Calculations on orthorhombic TiWCoRu5Al4 (No. 25) with BEEF-vdW (remark: doubtful: it includes the strain energy of another functional's geometry) yield an excess enthalpy over a mechanical mixture of Pmmm TiWRu6Al4 and Pmmm TiWCo6Al4 of -3.495 meV/atom.

Calculations on TiWCo4Ru2Al4 (Pmm2) with BEEF-vdW (remark: doubtful: it includes the strain energy of another functional's geometry) yield an excess enthalpy over a mechanical mixture of Pmmm TiWRu6Al4 and Pmmm TiWCo6Al4 of 2.264 meV/atom.